DFT results

(0001)-oriented β-Si₃N₄ with surface concentrations of 6.0 × 10¹⁴ OH/cm² and 6.0 × 10¹⁴ NH/cm², surface N atom (bonded to 2 H and 2 Si; donating 2 H bonds to O; 1.3 Å below the adsorbate-free surface's top heavy atom) beside intact adsorbed HfCl4, coverage 0.67 per nm²; r²SCAN ΔSCF on r²SCAN+rVV10 geometries (remark: its lab check passed, but had no case like this; the surface is metastable, as it has a lower form; a bond of the surface opens); binding energy Eb of the nitrogen 1s level with respect to the vacuum level of the surface without adsorbates (calibrated to one measured line) 405.85 eV; binding energy offset of the nitrogen 1s photoemission peak from the substrate's own peak 3.03 eV; N 1s initial-state shift vs. the substrate line 2.39 eV; final-state contribution to the N 1s core-level shift relative to the substrate peak 0.64 eV
α-cristobalite SiO2(101) with 4.9 single silanols per nm², N atom (in a molecule with no bond to the surface; bonded to 2 C; accepting an H bond from O) of intact adsorbed pyridine, coverage 0.61 per nm²; PBEsol ΔSCF on r²SCAN+rVV10 geometries (remark: its lab check passed, but had no case like this); binding energy Eb of the nitrogen 1s level with respect to the vacuum level of the surface without adsorbates (calibrated to one measured line) 405.13 eV